DFT results

Within DFT-r2SCAN, phosphorus at the (20-21)[1-210] symmetric tilt grain boundary in hcp ruthenium (substituting on the most open Ru site, one solute atom per 0.72 nm²) (remark: this method missed its lab check) is found to have a segregation energy from substitutional solution in bulk ruthenium (negative when the solute is bound) of -0.40 eV.